First-principles data

1. substitutional nitrogen (N_O) with additional hydrogen near the a-Al2O3/a-InGa3Zn2O8 heterointerface, in the amorphous InGa3Zn2O8, 0.2 Å away from interface 1: TASK (remark: one site in one model; a metastable level in HSE06; the glass itself may hold the carrier; the passivant doesn't stay bonded at the defect; its depth differs with its charge; the same calculation in HSE06 missed its lab check) +1/0 trap level above the valence band edge of amorphous InGa3Zn2O8 0.03 eV
2. N on O's site near the interface of amorphous HfO2 on amorphous InGa3Zn2O8, 1.9 Å into the amorphous HfO2 from interface 1, at a site bonded to 3 Hf + 1 Zn: TASK (remark: one site in one model; a metastable level in HSE06; includes a wider rearrangement of the stack; not converged with the cell's size; the same calculation in HSE06 missed its lab check) +4/+3 trap level above the valence band edge of amorphous InGa3Zn2O8 2.35 eV, +3/+2 trap level above the valence band edge of amorphous InGa3Zn2O8 2.34 eV